DFT results

Within r²SCAN+U, CrTa2O5N in Pmn21, no. 31 is found to have a Ta quadrupolar coupling constant C_Q (absolute value) of 1374 MHz, a highest zero-field quadrupole resonance frequency of the Ta nuclei of 292 MHz, a zz component of the N electric-field-gradient tensor in its principal axis system of -2.82 ×10²¹ V/m², a (V_xx − V_yy)/V_zz at the N site of 0.18, a N quadrupolar coupling constant C_Q (absolute value) of 1.39 MHz and a highest zero-field quadrupole resonance frequency of the N nuclei of 1.11 MHz.
Within r²SCAN+rVV10, Ba2CaIn2P4 in C2/m is found to have a Ca quadrupolar coupling constant C_Q (absolute value) of 4.54 MHz, a highest zero-field quadrupole resonance frequency of the Ca nuclei of 0.972 MHz, a zz component of the In electric-field-gradient tensor in its principal axis system of -10.3 ×10²¹ V/m², a (V_xx − V_yy)/V_zz at the In site of 0.96, an In quadrupolar coupling constant C_Q (absolute value) of 193 MHz and a highest zero-field quadrupole resonance frequency of the In nuclei of 29.6 MHz.
the potassium zinc oxide K2ZnO2 in Ibam, no. 72 was studied in r²SCAN, where its Zn quadrupolar coupling constant C_Q (absolute value) equals 11.4 MHz, its highest zero-field quadrupole resonance frequency of the Zn nuclei equals 3.21 MHz, its zz component of the O electric-field-gradient tensor in its principal axis system equals -4.71 ×10²¹ V/m², its (V_xx − V_yy)/V_zz at the O site equals 0.24, its O quadrupolar coupling constant C_Q (absolute value) equals 2.92 MHz and its highest zero-field quadrupole resonance frequency of the O nuclei equals 0.865 MHz.
Within r²SCAN, intermetallic VPd6Cu in P4/mmm, no. 123 is found to have a Cu quadrupolar coupling constant C_Q (absolute value) of 3.39 MHz and a highest zero-field quadrupole resonance frequency of the Cu nuclei of 1.69 MHz.